Computed values

When the AuTiZr₂ (110) surface (No. 123) (4.4 Å film) is calculated with DFT (PBEsol), the specific surface energy is 1.67 J m-2.

When a (010) film of MgHgS2 (about 9 Å thick (on the ordered crystal's own axes), with Zn for the outermost Hg) is calculated with HSE06 hybrid DFT, the calculated minimum direct band gap is 2.912 eV.

When a neutral Al antisite on the Mg site (Al(Mg)) in Al₃IrMg₂ (No. 194) (36-atom cell) is calculated with r2SCAN meta-GGA, the DOS near EF (about ±0.4 eV) is 0.363 states/eV per atom.

When Te substituting for S (4-fold site) in AgAlS2 (P3m1) (2.78% Te) is calculated with HSE12, the calculated largest Eg near the Fermi energy is 2.809 eV and the calculated energy gap between occupied and unoccupied states is 2.809 eV. In the lab, undoped AgAlS2 (chalcopyrite, I-42d) shows a band gap of 3.13 eV.

When AlB2-type vanadium diboride (No. 191) is calculated with MS-B86bl, the DOS near EF (about ±0.4 eV) is 0.378 states/eV per atom.

When a sheet of CoTeMoO6 (P21212) (1 layer) is calculated with r2SCAN+rVV10 (remark: not the ground state; doubtful), the me* is 1.76 m₀.

We ran HSEsol on Ga₄N₃As (No. 31) (remark: doubtful) and found that its DOS near EF (about ±0.4 eV) is 0.061 states/eV per atom.

We ran HSE06+D3(BJ) on Bi replacing Nb (Bi(Nb)) (site 1 of 2) in Nb₂ZrHf₂S₁₀ (No. 156) (1 in 6) and found that its DOS near EF (about ±0.4 eV) is 0.273 states/eV per atom.

When Au replacing Hg (Au(Hg)) in zinc blende mercury(II) selenide (1 in 16) is calculated with r2SCAN meta-GGA, the a is 6.160 Å, the avg. dopant–NN distance (4 neighbors) is 2.570 Å and the volume change per atom is -1.118 %.

When As replacing Ge (As(Ge)) (site 3 of 4) in GeSiC (No. 1) (1 in 8) is calculated with r2SCAN meta-GGA, the DOS near EF (about ±0.4 eV) is 0.165 states/eV per atom.

When the VTi₃O₈ (001) surface (No. 71) (9.7 Å film) is calculated with r2SCAN meta-GGA, the work function φ is 5.42 eV.

When the BaLiP (112̄0) surface (No. 187) (17.5 Å film) is calculated with LAK, the CBM depth below vacuum is 1.96 eV.

We ran HSE06 hybrid DFT on the RhMnHf₂ (110) surface (No. 225) (11.2 Å film) (remark: doubtful) and found that its work function φ is 4.13 eV.

We ran r2SCAN meta-GGA on a neutral Os vacancy in Rb2OsF6 (Fm-3m) (36-atom cell) and found that its mean radial shift ⟨Δr⟩ of the defect's first neighbours (negative if inward) is 0.430 Å and its maximum host-atom displacement Δr_max is 0.508 Å.

When ordered Mg₂Zn₀.₅Cd₀.₅Zr₂ (No. 65) is calculated with TPSS, the DOS near EF (about ±0.4 eV) is 0.818 states/eV per atom.

We ran r2SCAN+D3(BJ) on the PdPt₄Ru (110) surface (No. 123) (5.8 Å film) and found that its DOS near EF (about ±0.2 eV) is 1.286 states/eV per atom.